formula & case & functional & remark & lower bound on the uptake rate on W(110) relative to that on Si3N4 at 150 °C, as log10 & lower bound on the uptake rate on W(110) relative to that on Si3N4 at 250 °C, as log10 & lower bound on the uptake rate on W(110) relative to that on Si3N4 at 350 °C, as log10 & upper limit of the log10 uptake-rate ratio W(110)/Si3N4 at 150 °C & upper limit of the log10 uptake-rate ratio W(110)/Si3N4 at 250 °C & upper limit of the log10 uptake-rate ratio W(110)/Si3N4 at 350 °C \\
\hline
bare W(110) versus amorphous Si3N4 with 4.3 NH2 and 4.3 NH per nm² & initial uptake of Mo(C6H6)2 after the inhibitor aniline (100 Pa; a layer with a one-molecule gap in each cell wherever it stays), precursor at 10 Pa & transition-state theory on rev-vdW-DF2//r2SCAN+rVV10 (no better than guessing on published processes) & this method missed its lab check on sticking probabilities; first steps on ideal surfaces, not a film's selectivity; one patch of a glass that a learned potential made; the limits are for a further step that takes 1 s or no time; the slab has a lower form; this approach missed its lab check on selectivity; uptake on Si3N4 may be too low; uptake on W(110) may be too high & 18.0 & 15.6 & 13.9 & 21.6 & 18.3 & 16.0 \\